Task: estimate the ωB97M-V//r2SCAN+rVV10 result for the reaction O-H* + SiMe3(OMe) → O-SiMe2(OMe)* + CH4 (first ligand exchange) on α-cristobalite SiO₂(101) with 4.9 single Si-OH groups per nm² (A = 1.63 nm² per surface cell) (remark: r2SCAN+rVV10 missed its lab check on barriers).
Answer: activation barrier (from the adsorbed state) 2.10 eV, transition-state energy (relative to the separated reactants) 1.29 eV and reverse barrier (from the adsorbed products) 3.35 eV

Task: estimate the r2SCAN+rVV10 result for the reaction Si-H* + MoO2Cl2 → Si-MoO2Cl* + HCl (ligand exchange on a hydrogen-ended surface) on Si(111) whose outermost Si atoms each hold one H (A = 1.15 nm² per surface cell) (remark: not checked against measurements).
Answer: activation barrier (from the adsorbed state) 1.45 eV, transition-state energy (relative to the separated reactants) 1.16 eV, reverse barrier (from the adsorbed products) 0.72 eV and overall barrier (largest rise from any state to a later one, desorption included) 1.45 eV